Simulation summary

crystal; space group; functional; VB1–VB2 splitting [eV]
2H-NbLiS2; -; r2SCAN; 0.64
Bi5Co5Nb4; I-4, tetragonal; r2SCAN; 0.01
PmTb3N4; P2/c; r2SCAN; 0.00
TiBa4Sb4; P42/nmc, tetragonal; r2SCAN+rVV10; 0.00
GaIF; P-1, triclinic; r2SCAN+rVV10; 0.16
GaLuTeO6; P312, trigonal; r2SCAN; 0.00
CuCsTeBr6; C2, monoclinic; r2SCAN+rVV10; 0.01
K6OSe2; P-3m1, trigonal; r2SCAN+rVV10; 0.00
thiophosphoryl trifluoride; P21/c, monoclinic; r2SCAN+rVV10; 0.00
C18H17ClN2O2; P-1, triclinic; r2SCAN+rVV10; 0.00
Nd2OSeF2; P63/m, hexagonal; r2SCAN; 0.00
VCaCsO4; P21/m, monoclinic; r2SCAN; 0.00
ScY2Cs3Se6; C2/m, monoclinic; r2SCAN+rVV10; 0.00
Ba3CdGe2O8; P-3m1; r2SCAN; 0.00
H2BrI; Cm, monoclinic; r2SCAN+rVV10; 0.41
ZnHgS2; P-4m2, tetragonal; r2SCAN; 0.00
BaF2; P-62m; r2SCAN; 0.00
AgYCaTe3; P21/m, monoclinic; r2SCAN+rVV10; 0.09
ThSr3Na2S6; C2/m, monoclinic; r2SCAN+rVV10; 0.00
LaCa2NaSe4; P2/m, monoclinic; r2SCAN+rVV10; 0.00
Al2Si2O7; C2/m; r2SCAN; 0.00
Ba3IrC3N3; P63/m, hexagonal; r2SCAN; 0.00
Bi4Mg(P2O7)4; P1; r2SCAN; 0.11
Li2Na2P2S6; C2/m, monoclinic; r2SCAN; 0.25
V2K4O5Se2; C2/m, monoclinic; r2SCAN; 0.25
BaLaCuTe2S; Cmcm; r2SCAN+rVV10; 0.00
Fr2TlInF6; Fm-3m; r2SCAN; 1.86
Ag3RhCl6; P21/c; r2SCAN; 0.18
TiCs4S4; P42/nmc, tetragonal; r2SCAN+rVV10; 0.00
RhSiTe3; R-3, rhombohedral; r2SCAN+rVV10; 0.10
AlAgLi2F6; R3, rhombohedral; r2SCAN; 0.00
Cs2AgCuCl4; Fddd; r2SCAN+rVV10; 0.00